Computed values

[DFT-HSE06] aluminium phosphide [#136]: calculated E_gap = 2.51 eV; vs experimental value: AlP (F-43m): band gap 2.45 eV (300 K, indirect)
[DFT-PBEsol] indium(III) phosphide [#194]: D(E) averaged from about 0.4 eV below to about 0.4 eV above E_F = 0.362 states/eV per atom, maximum phonon frequency at Γ (simulation cell) = 252.7 cm⁻¹
[DFT-r2SCAN] TiSe [P63/mmc]: D(E) averaged from about 0.2 eV below to about 0.2 eV above E_F = 0.624 states/eV per atom, Fermi-surface average of v_F = 2.374 10⁵ m/s
[DFT-r2SCAN] Ti2N2O [C2/m]: ΔH_f = -2.12 eV/atom
[DFT-HSE06] Co-Rh-In compound CoRh₂In [#225]: lowest zone-centre optic mode frequency (negative when imaginary) = 176.3 cm⁻¹
[PET-OMat-S (machine-learned potential)] In₂Ga₃As₃Bi₂ [#160]: bulk modulus K = 41 GPa
[DFT-r2SCAN] CdRb₂Cl₂Br₂ [#139]: ε_s = 7.9
[MACE-MPA-0 (machine-learned potential)] Hg₄SSe₃ [#8]: arithmetic mean of the Voigt and Reuss shear moduli = 13.02 GPa, E_VRH = 35.34 GPa, polycrystalline Poisson's ratio ν (Hill average) = 0.357, speed of sound (longitudinal, polycrystalline) = 2.814 km/s, polycrystalline transverse sound velocity = 1.327 km/s, Debye temperature (elastic) = 143.0 K
[MACE-MPA-0 (machine-learned potential)] Sr₄Au₄BiSb₃ (strontium gold bismuth antimonide) [#215]: volume per atom = 29.7 A^3/atom
[TASK] Li-Y-Au-In compound LiYAuIn [#216]: hole conductivity effective mass (directional harmonic mean) = 0.241 m_e
[DFT-PBEsol] Sc₂HfSe₄ (scandium hafnium selenide) [#65] (remark: without LO-TO splitting): top zone-centre optical mode = 274 cm⁻¹
[HSEsol] Hf-Mo-Pt compound Hf₂Mo₃Pt [#166]: calculated E_gap = 0.00 eV
[SevenNet-0 (machine-learned potential)] Mg-Pt-In compound MgPt₂In [#225] (remark: doubtful: the cell is unstable against strain in DFT): elastic constant C11 = 124.4 GPa, elastic constant C12 = 138.1 GPa, elastic constant C44 = 31.31 GPa
[SCAN] Al₄CdAs₄S [#160] (remark: doubtful: it includes the strain energy of another functional's geometry): ΔH_f = -0.65 eV/atom
[DFT-HSE06] YInSc₂Te₂ (yttrium indium scandium telluride) [#99]: ΔH_f = -0.69 eV/atom
[PET-OMAD-S (machine-learned potential)] Li₂SiSSe₂ [#36]: ΔH_f = -0.93 eV/atom